| crystal | case | theory | remark | In 3d core-level binding energy shift relative to the In average in the defect-free film [eV] |
|---|---|---|---|---|
| low-density a-InGaZnO4 model with ρ = 5.24 g·cm⁻³ | In atom (neighbours O at 2.04, 2.17, 2.20 and 2.42 Å; H at 1.79 Å; nearest metal Zn at 3.03 Å; 1.79 Å from the defect) at interstitial H (charge -1; as H on metal; nearest metals In at 1.8 Å, In at 2.8 Å, Ga at 3.0 Å, Zn at 3.2 Å and In at 3.3 Å) | HSE06 ΔSCF on r2SCAN geometries | not checked against measurements; a learned potential made the glass; usually not the lowest form at this charge; includes a lasting rearrangement of the glass; without the cell's charged background, about 0.2 eV higher per unit of positive charge | -0.39 |